Computed values

PBEsol+DMFT run on Ni6 Pd1 V1 in P4/mmm, no. 123 finished: largest paramagnetic-state d-shell local moment at long times = 0.183 μB, highest instantaneous on-site magnetic moment of the d electrons = 1.911 μB
PBEsol+DMFT run on T′-La2CuO4 in I4/mmm, no. 139, Ca(Cu) defect, 1 in 5 finished: largest paramagnetic-state d-shell local moment at long times = 0.136 μB, highest instantaneous on-site magnetic moment of the d electrons = 0.757 μB
PBEsol+DMFT run on V2Pd in P4/nmm, (100) surface, 7.4 Å film finished: largest paramagnetic-state d-shell local moment at long times = 1.937 μB, highest instantaneous on-site magnetic moment of the d electrons = 2.636 μB
PBEsol+DMFT run on Ru1 Ti3 in Cmcm, no. 63, (010) slab, 4.4 Å film finished: largest paramagnetic-state d-shell local moment at long times = 0.215 μB, highest instantaneous on-site magnetic moment of the d electrons = 1.699 μB, ratio of the quasiparticle effective mass to the band mass = 1.191
PBEsol+DMFT run on RhGa4 in P-421c, (001) surface, 9.7 Å film finished: largest paramagnetic-state d-shell local moment at long times = 0.036 μB, highest instantaneous on-site magnetic moment of the d electrons = 1.176 μB, ratio of the quasiparticle effective mass to the band mass = 1.021
PBEsol+DMFT run on cubic TiS2, Se(S) defect, 12.5% Se finished: largest paramagnetic-state d-shell local moment at long times = 0.000 μB, highest instantaneous on-site magnetic moment of the d electrons = 1.439 μB
PBEsol+DMFT run on Co1 Ga1 Ru1 Zr1 in F-43m, no. 216 finished: largest paramagnetic-state d-shell local moment at long times = 0.019 μB, highest instantaneous on-site magnetic moment of the d electrons = 1.436 μB
PBEsol+DMFT run on Hf2 Mn1 Rh1 in P4/mmm, no. 123, (110) slab, 6.7 Å film finished: largest paramagnetic-state d-shell local moment at long times = 2.010 μB, highest instantaneous on-site magnetic moment of the d electrons = 2.627 μB
PBEsol+DMFT run on Cu2 Fe1 Rh1 in I-4m2, no. 119, (100) slab, 3.7 Å film finished: largest paramagnetic-state d-shell local moment at long times = 2.828 μB, highest instantaneous on-site magnetic moment of the d electrons = 2.959 μB
PBEsol+DMFT run on Al4 Cr3 in I4/mmm, no. 139 finished: largest paramagnetic-state d-shell local moment at long times = 1.970 μB, highest instantaneous on-site magnetic moment of the d electrons = 2.667 μB
PBEsol+DMFT run on ScMnFe4 in F-43m, Al substituting for Fe, 1 in 16 finished: largest paramagnetic-state d-shell local moment at long times = 3.700 μB, highest instantaneous on-site magnetic moment of the d electrons = 3.827 μB
PBEsol+DMFT run on Al4 Pt1 Ru3 in R-3m, no. 166 finished: largest paramagnetic-state d-shell local moment at long times = 0.034 μB, highest instantaneous on-site magnetic moment of the d electrons = 1.357 μB, ratio of the quasiparticle effective mass to the band mass = 1.110
PBEsol+DMFT run on O9 Ru1 Sr3 Zr2 in P4/mmm, no. 123, Y(Sr) defect (site 1 of 2), 1 in 6 finished: largest paramagnetic-state d-shell local moment at long times = 0.883 μB, highest instantaneous on-site magnetic moment of the d electrons = 1.602 μB
PBEsol+DMFT run on florenskyite (TiFeP), (001) slab, 6.7 Å film finished: largest paramagnetic-state d-shell local moment at long times = 1.212 μB, highest instantaneous on-site magnetic moment of the d electrons = 1.999 μB, ratio of the quasiparticle effective mass to the band mass = 2.188
PBEsol+DMFT run on ordered Mg0.5Zn1.5Rh in P2_1/m, no. 11 finished: largest paramagnetic-state d-shell local moment at long times = 0.042 μB, highest instantaneous on-site magnetic moment of the d electrons = 0.996 μB, ratio of the quasiparticle effective mass to the band mass = 1.068
PBEsol+DMFT run on Zr2NiIr3 in R-3m finished: largest paramagnetic-state d-shell local moment at long times = 0.087 μB, highest instantaneous on-site magnetic moment of the d electrons = 1.064 μB, ratio of the quasiparticle effective mass to the band mass = 1.078
PBEsol+DMFT run on KCrS2O8 in P-3, Cl substituting for O (4-fold site), 1 in 24 finished: largest paramagnetic-state d-shell local moment at long times = 2.966 μB, highest instantaneous on-site magnetic moment of the d electrons = 3.100 μB
PBEsol+DMFT run on Al1 Sb1 Ti4 in C2/m, no. 12, (110) slab, 3.4 Å film finished: largest paramagnetic-state d-shell local moment at long times = 0.432 μB, highest instantaneous on-site magnetic moment of the d electrons = 1.745 μB, ratio of the quasiparticle effective mass to the band mass = 1.379
PBEsol+DMFT run on Ag1 Te8 V4 in I-4m2, no. 119 finished: largest paramagnetic-state d-shell local moment at long times = 1.410 μB, highest instantaneous on-site magnetic moment of the d electrons = 2.296 μB
PBEsol+DMFT run on MnFe2Ni2 in R-3m finished: largest paramagnetic-state d-shell local moment at long times = 3.328 μB, highest instantaneous on-site magnetic moment of the d electrons = 3.546 μB
PBEsol+DMFT run on Mn1 P1 Rh1 in P-62m, no. 189, As(P) defect (next to 3 Mn and 6 Rh), 1 in 9 finished: largest paramagnetic-state d-shell local moment at long times = 3.345 μB, highest instantaneous on-site magnetic moment of the d electrons = 3.534 μB
PBEsol+DMFT run on NaCuMnSe2 in Cm, As substituting for Se (next to 1 Cu and 3 Mn), 1 in 12 finished: largest paramagnetic-state d-shell local moment at long times = 4.741 μB, highest instantaneous on-site magnetic moment of the d electrons = 4.768 μB
PBEsol+DMFT run on 2H-BaNiO3 in P6_3/mmc, no. 194, Mo(Ni) defect, 12.5% Mo finished: largest paramagnetic-state d-shell local moment at long times = 0.881 μB, highest instantaneous on-site magnetic moment of the d electrons = 1.520 μB
PBEsol+DMFT run on Ni5 Si1 in Pmmn, no. 59 finished: largest paramagnetic-state d-shell local moment at long times = 0.150 μB, highest instantaneous on-site magnetic moment of the d electrons = 1.017 μB